Simulation summary

Crystal & Space group & System & Method & Remark & Energy of H2's fragments side by side in r2SCAN [eV] \\
\hline
Mg9NiAu6 & Pm-3m & (110) surface & r2SCAN & on the Mg5NiAu2 side of (110), next to Ni & -1.19 \\
LiNiSn (11-20) surface & P6$_{3}$/mmc, hexagonal & - & r2SCAN & on (11−20), next to Li and Ni & -0.27 \\